First-principles data

formula & space group & case & theory & remark & ionization potential [eV] & measured \\
\hline
monoclinic sodium cobalt gallium oxide (Na2CoGaO4) & C2/m & (010) slab, 7.3 Å thick film & HSE06 & doubtful: the step to a band edge, which was taken from another method's bands, may not hold here & 4.84 & - \\
monoclinic indium aluminum gallium phosphide (In3AlGaP5) & Cm & (010) slab, 8.1 Å thick film & r²SCAN+rVV10 & - & 5.61 & - \\
MgZnF4 & Cmmm & (100) surface, 13.4 Å film & PBE & - & 8.99 & - \\
hexagonal Br5Mg4P (10-10) & P-62m & 20.4 Å thick film & PBE & - & 5.53 & - \\
gallium telluride (GaTe) & - & two-dimensional structure & PBE & - & 4.94 & - \\
ilmenite MgO3Sn (0001) & - & 18.8 Å thick film & PBE & - & 6.12 & - \\
cinnabar-type HgTe (10-10) & - & 15.1 Å thick film & HSE06@PBE & - & 5.53 & HgTe (F-43m): ionisation energy 5.5 eV (photoelectric threshold) \\
orthorhombic yttrium scandium indium nitride (YScInN3) & Imm2 & (100) slab, 10.0 Å thick film & PBE & - & 3.78 & - \\